When TaNbV$_{2}$O$_{10}$ (#75) (+0.8% strain applied along the [001] axis) is calculated with GGA-PBEsol, the energy difference ΔE with respect to the unstrained lattice is 0.211 meV per atom and the uniaxial stress (+ tensile, − compressive) is 0.898 GPa. We ran PET-MAD-S 1.6 (machine-learned potential) on KH$_{2}$PO$_{3}$Te (#8) (+1.2% strain applied along the [010] axis) and found that its energy difference ΔE with respect to the unstrained lattice is 0.274 meV per atom and its uniaxial stress (+ tensile, − compressive) is 0.447 GPa. When CdZnTe2 (Cm) (-3% biaxial strain in the (001) plane) is calculated with r²SCAN (remark: doubtful), the energy difference ΔE with respect to the unstrained lattice is 12.81 meV per atom. We ran PET-OMat-S (machine-learned potential) on In$_{4}$As$_{3}$Sb (#8) (ε$_{biax}$ = +1% in the (001) plane) and found that its energy difference ΔE with respect to the unstrained lattice is 1.450 meV per atom and its mean biaxial stress (tension positive) is 0.737 GPa. We ran GGA-PBEsol on KLaSiS$_{4}$ (#11) (+2.4% biaxial strain parallel to (001), zero out-of-plane strain) and found that its energy difference ΔE with respect to the unstrained lattice is 5.867 meV per atom and its mean biaxial stress (tension positive) is 1.553 GPa. We ran GGA-PBEsol on SnGe$_{5}$Se$_{6}$ (#6) (ε$_{biax}$ = +1% in the (001) plane) and found that its energy difference ΔE with respect to the unstrained lattice is 1.847 meV per atom and its mean biaxial stress (tension positive) is 1.264 GPa. We ran GGA-PBEsol on a 2D form of BiCl$_{3}$ (bismuth trichloride) (strained -1.2% along both in-plane axes) and found that its energy difference ΔE with respect to the unstrained lattice is 1.143 meV per atom and its mean in-plane 2D stress (positive = tensile) is -0.216 N/m. When W$_{6}$ZnSiSe$_{6}$ (#174) (+2.25% strain applied along the [0001] axis) is calculated with PET-MAD-S 1.6 (machine-learned potential), the energy difference ΔE with respect to the unstrained lattice is 6.574 meV per atom and the uniaxial stress (+ tensile, − compressive) is 4.902 GPa. When InSbOF$_{5}$ (#12) ([001], [010] shear strain component = +4.5%) is calculated with GGA-PBEsol, the energy difference ΔE with respect to the unstrained lattice is 1.125 meV per atom and the tangential stress is 0.516 GPa. When Bi3SbTe6 (Pm) (+3% biaxial strain in the (001) plane) is calculated with GFN1-xTB (tight binding), the energy difference ΔE with respect to the unstrained lattice is 9.772 meV per atom and the mean biaxial stress (tension positive) is 1.696 GPa. When MgGeN$_{2}$ (magnesium germanium nitride) (#156) (+1% biaxial strain parallel to (0001), zero out-of-plane strain) is calculated with GGA-PBEsol, the energy difference ΔE with respect to the unstrained lattice is 2.397 meV per atom and the mean biaxial stress (tension positive) is 3.323 GPa. We ran PET-OMat-S (machine-learned potential) on Co$_{4}$Ge$_{7}$Si (#5) (+1.5% strain applied along the [100] axis) and found that its energy difference ΔE with respect to the unstrained lattice is 1.654 meV per atom and its uniaxial stress (+ tensile, − compressive) is 2.446 GPa. We ran GGA-PBEsol on Na$_{2}$Si$_{2}$O$_{5}$ (sodium disilicate) (#123) (ε$_{biax}$ = -1% in the (100) plane) and found that its energy difference ΔE with respect to the unstrained lattice is -0.017 meV per atom and its mean biaxial stress (tension positive) is -0.305 GPa. We ran MACE-MPA-0 (machine-learned potential) on SiGe$_{3}$ (#187) (+2% strain applied along the [1-100] axis) and found that its energy difference ΔE with respect to the unstrained lattice is 3.251 meV per atom and its uniaxial stress (+ tensile, − compressive) is 2.282 GPa. When Sr$_{2}$TiHfO$_{6}$ (#38) (ε$_{biax}$ = -1% in the (001) plane) is calculated with PET-OMAD-S+D3(BJ) (machine-learned potential), the energy difference ΔE with respect to the unstrained lattice is 2.587 meV per atom and the mean biaxial stress (tension positive) is -3.312 GPa. We ran GGA-PBE on PbZrO3 (Amm2) (+2.4% biaxial strain in the (001) plane) and found that its energy difference ΔE with respect to the unstrained lattice is 12.69 meV per atom and its mean biaxial stress (tension positive) is 5.610 GPa. When In$_{2}$GaAl$_{2}$N$_{5}$ (#160) (ε$_{biax}$ = -1.2% in the (0001) plane) is calculated with PET-OMAD-S+D3(BJ) (machine-learned potential), the energy difference ΔE with respect to the unstrained lattice is 3.939 meV per atom and the mean biaxial stress (tension positive) is -4.327 GPa. We ran MEAM (force field) on MnNi$_{3}$ (#123) (+0.8% strain applied along the [001] axis) and found that its energy difference ΔE with respect to the unstrained lattice is 0.288 meV per atom and its uniaxial stress (+ tensile, − compressive) is 1.029 GPa. When infinite-layer CaCoO$_{2}$ (#123) (-1% strain applied along the [100] axis) is calculated with PET-OMat-S (machine-learned potential), the energy difference ΔE with respect to the unstrained lattice is 0.299 meV per atom and the uniaxial stress (+ tensile, − compressive) is -0.862 GPa. We ran GGA-PBE on AgI (F-43m) (-3% biaxial strain in the (001) plane) and found that its energy difference ΔE with respect to the unstrained lattice is 3.687 meV per atom and its mean biaxial stress (tension positive) is -0.545 GPa. When Ge2N2O (Imm2) (-1.5% uniaxial strain along [010]) is calculated with PET-MAD-S 1.6 (machine-learned potential), the energy difference ΔE with respect to the unstrained lattice is 1.553 meV per atom and the uniaxial stress (+ tensile, − compressive) is -2.408 GPa. We ran MACE-MPA-0 (machine-learned potential) on Mn$_{2}$IrCoGe$_{2}$ (#187) (ε$_{biax}$ = +1% in the (0001) plane) and found that its energy difference ΔE with respect to the unstrained lattice is 3.424 meV per atom and its mean biaxial stress (tension positive) is 3.948 GPa. We ran CHGNet 0.3.0 (machine-learned potential) on In$_{3}$GaSe$_{4}$ (#121) (ε$_{biax}$ = +0.5% in the (001) plane) and found that its energy difference ΔE with respect to the unstrained lattice is 0.129 meV per atom and its mean biaxial stress (tension positive) is 0.135 GPa. When ZrTi$_{4}$N$_{5}$ (#12) (-2% strain applied along the [010] axis) is calculated with PET-OMat-S (machine-learned potential), the energy difference ΔE with respect to the unstrained lattice is 4.647 meV per atom and the uniaxial stress (+ tensile, − compressive) is -7.418 GPa. We ran PET-OMat-S (machine-learned potential) on cubic BTO ([001], [110] shear strain component = +2.4%) and found that its energy difference ΔE with respect to the unstrained lattice is 2.831 meV per atom and its tangential stress is 2.862 GPa. When C$_{2}$Si (#156) (ε$_{biax}$ = -3.6% in the (0001) plane) is calculated with non-SCC DFTB (tight binding), the energy difference ΔE with respect to the unstrained lattice is 50.34 meV per atom and the mean biaxial stress (tension positive) is -25.90 GPa. We ran MACE-MPA-0 (machine-learned potential) on WMo4C5 (Amm2) (-0.8% biaxial strain in the (001) plane) and found that its energy difference ΔE with respect to the unstrained lattice is 3.100 meV per atom and its mean biaxial stress (tension positive) is -6.069 GPa. When MgCdZnO$_{3}$ (#8) (ε$_{biax}$ = +3% in the (001) plane) is calculated with GGA-PBE, the energy difference ΔE with respect to the unstrained lattice is 9.738 meV per atom and the mean biaxial stress (tension positive) is 3.805 GPa. When BaCaTi2O6 (P4mm) (-1.5% biaxial strain in the (001) plane) is calculated with GGA-PBE, the energy difference ΔE with respect to the unstrained lattice is 1.839 meV per atom and the mean biaxial stress (tension positive) is -1.639 GPa. When CuAgBr$_{2}$ (#160) (-3% strain applied along the [0001] axis) is calculated with GGA-PBEsol, the energy difference ΔE with respect to the unstrained lattice is 2.464 meV per atom and the uniaxial stress (+ tensile, − compressive) is -1.008 GPa. When Hg$_{3}$ZnSe$_{2}$TeS (#6) (ε$_{biax}$ = +2% in the (001) plane) is calculated with AM05, the energy difference ΔE with respect to the unstrained lattice is 5.499 meV per atom and the mean biaxial stress (tension positive) is 1.523 GPa. When chalcopyrite-type zinc tin antimonide (+1.6% axial strain along [001] at fixed cross-section) is calculated with BLYP+D3, the energy difference ΔE with respect to the unstrained lattice is 1.741 meV per atom and the uniaxial stress (+ tensile, − compressive) is 1.032 GPa.